Calculated properties

With DD-PBE0 on HSE06 geometries, we obtain for a nearest-neighbor C$_{Si}$–Ti$_{Si}$ pair in beta-Si$_{3}$N$_{4}$ (charge +1, spin 1/2, about C1 symmetry, nucleus: N with 2 Si at 1.72 Å, with the most spin) a ¹⁴N Fermi contact hyperfine constant of 23.8 MHz, an axial part b of the ¹⁴N hyperfine interaction (A∥ = a$_{iso}$ + 2b) of 37.3 MHz, a ¹⁴N quadrupole coupling constant e²qQ/h of 5.17 MHz and an integrated spin magnetization in the atom's Voronoi volume of 0.783 electrons.

Calculations on a nearest-neighbor Li$_{Al}$–H$_{i}$ pair in wurtzite AlN (P6$_{3}$mc) (charge +1, spin 1, about Cs symmetry, nucleus: N with 3 Al at 1.85 to 1.86 Å and 1 Li at 1.90 Å, 3.37 Å from the atom with the most spin) with DD-PBE0 on HSE06 geometries (remark: the ground state is unsure) yield a ¹⁴N Fermi contact hyperfine constant of 1.64 MHz, an axial part b of the ¹⁴N hyperfine interaction (A∥ = a$_{iso}$ + 2b) of 1.04 MHz, a ¹⁴N quadrupole coupling constant e²qQ/h of -0.20 MHz and an integrated spin magnetization in the atom's Voronoi volume of 0.059 electrons.

With r2SCAN on HSE06 geometries, we obtain for a nearest-neighbor Ga$_{As}$–N$_{As}$ pair in cubic GaAs (charge -1, spin 1/2, about C1 symmetry, nucleus: N with 4 Ga at 2.03 to 2.07 Å, part of the defect, 3.96 Å from the atom with the most spin) (remark: in a test radical the isotropic part was over 25% off the all-electron value) a ¹⁴N Fermi contact hyperfine constant of -0.81 MHz and an axial part b of the ¹⁴N hyperfine interaction (A∥ = a$_{iso}$ + 2b) of -0.14 MHz.

With PBEsol on HSE06 geometries, we obtain for a nearest-neighbor Si$_{B}$–Si$_{B}$ pair in h-BN (at the measured lattice, charge +1, spin 1/2, about C1 symmetry, nucleus: N with 3 B at 1.45 Å, 3.07 Å from the atom with the most spin) a ¹⁴N Fermi contact hyperfine constant of 12.1 MHz, an axial part b of the ¹⁴N hyperfine interaction (A∥ = a$_{iso}$ + 2b) of 2.92 MHz, a ¹⁴N quadrupole coupling constant e²qQ/h of 0.23 MHz and an integrated spin magnetization in the atom's Voronoi volume of 0.068 electrons.

With PBEsol on HSE06 geometries, we obtain for a nearest-neighbor N$_{O}$–Li$_{i}$ pair in wurtzite ZnO (charge +1, spin 1/2, about Cs symmetry, nucleus: N with 4 Zn at 1.96 to 2.18 Å, part of the defect and with the most spin) a ¹⁴N Fermi contact hyperfine constant of 16.1 MHz, an axial part b of the ¹⁴N hyperfine interaction (A∥ = a$_{iso}$ + 2b) of 23.9 MHz, a ¹⁴N quadrupole coupling constant e²qQ/h of 3.99 MHz and an integrated spin magnetization in the atom's Voronoi volume of 0.528 electrons.

Calculations on Ag on Ga's site in wurtzite GaN (P63mc) (charge +1, spin 3/2, about C3v symmetry, nucleus: N with 4 Ga at 1.93 to 1.96 Å, 4.93 Å from the atom with the most spin, mean of 6 alike) with DD-PBE0 on HSE06 geometries yield a ¹⁴N Fermi contact hyperfine constant of 0.86 MHz, an axial part b of the ¹⁴N hyperfine interaction (A∥ = a$_{iso}$ + 2b) of 0.69 MHz, a ¹⁴N quadrupole coupling constant e²qQ/h of 0.18 MHz and an integrated spin magnetization in the atom's Voronoi volume of 0.036 electrons.

With DFT-HSE06, we obtain for a nearest-neighbor Ca$_{Al}$–N$_{O}$ pair in α-Al$_{2}$O$_{3}$ (R$\bar{3}$c) (charge +1, spin 1/2, about C1 symmetry, nucleus: N with 1 O at 1.42 Å, 2 Al at 1.88 to 1.90 Å and 1 Ca at 2.40 Å, part of the defect and with the most spin) (remark: this charge is never the stable one) a ¹⁴N Fermi contact hyperfine constant of 30.1 MHz, an axial part b of the ¹⁴N hyperfine interaction (A∥ = a$_{iso}$ + 2b) of 34.0 MHz, a ¹⁴N quadrupole coupling constant e²qQ/h of -6.69 MHz, a η$_{Q}$ of 0.79, an integrated spin magnetization in the atom's Voronoi volume of 0.595 electrons and a s-orbital spin population in the atom's PAW sphere of 0.018 electrons.

With PBEsol on HSE06 geometries, we obtain for a nearest-neighbor Al$_{Si}$–B$_{Si}$ pair in sinoite (Si$_{2}$N$_{2}$O) (charge 0, spin 1, about C1 symmetry, nucleus: N with 1 B at 1.66 Å and 2 Si at 1.81 to 1.82 Å, 2.64 Å from the atom with the most spin) a ¹⁴N Fermi contact hyperfine constant of 8.62 MHz, an axial part b of the ¹⁴N hyperfine interaction (A∥ = a$_{iso}$ + 2b) of 12.8 MHz, a ¹⁴N quadrupole coupling constant e²qQ/h of 1.70 MHz and an integrated spin magnetization in the atom's Voronoi volume of 0.549 electrons.

Calculations on a nearest-neighbor N$_{O}$–N$_{O}$ pair in A-type La$_{2}$O$_{3}$ (charge +3, spin 1/2, on the O site with 4 La at a mean 2.39 Å and the O site with 4 La at a mean 2.39 Å, about Ci symmetry, nucleus: N with 1 N at 1.18 Å and 4 La at 2.58 to 2.99 Å, part of the defect and with the most spin, mean of 2 alike) with DFT-HSE06 yield a ¹⁴N Fermi contact hyperfine constant of 6.43 MHz, an axial part b of the ¹⁴N hyperfine interaction (A∥ = a$_{iso}$ + 2b) of 22.6 MHz, a ¹⁴N quadrupole coupling constant e²qQ/h of 5.03 MHz, a η$_{Q}$ of 0.01, an integrated spin magnetization in the atom's Voronoi volume of 0.415 electrons and a s-orbital spin population in the atom's PAW sphere of 0.007 electrons.

With DD-PBE0 on HSE06 geometries, we obtain for a nearest-neighbor La$_{Zr}$–N$_{O}$ pair in monoclinic ZrO$_{2}$ (P2$_{1}$/c) (charge +3, spin 1/2, on the O site with 3 Zr at a mean 2.09 Å, about C1 symmetry, nucleus: N with 2 O at 1.34 to 1.36 Å, 2 Zr at 2.54 to 2.58 Å and 1 La at 3.00 Å, part of the defect and with the most spin) a ¹⁴N Fermi contact hyperfine constant of 39.1 MHz, an axial part b of the ¹⁴N hyperfine interaction (A∥ = a$_{iso}$ + 2b) of 40.3 MHz, a ¹⁴N quadrupole coupling constant e²qQ/h of 4.87 MHz and an integrated spin magnetization in the atom's Voronoi volume of 0.650 electrons.

Calculations on a nearest-neighbor N$_{P}$–O$_{P}$ pair in ZB InP (charge 0, spin 1/2, about Cs symmetry, nucleus: N with 4 In at 2.23 to 2.25 Å, part of the defect, 2.25 Å from the atom with the most spin) with PBEsol on HSE06 geometries yield a ¹⁴N Fermi contact hyperfine constant of 39.4 MHz, an axial part b of the ¹⁴N hyperfine interaction (A∥ = a$_{iso}$ + 2b) of 2.85 MHz, a ¹⁴N quadrupole coupling constant e²qQ/h of -0.26 MHz and an integrated spin magnetization in the atom's Voronoi volume of 0.082 electrons.